DFT results

- K2CoO2 (space group Ibam): DFT (r2SCAN) calculated band gap 1.3 eV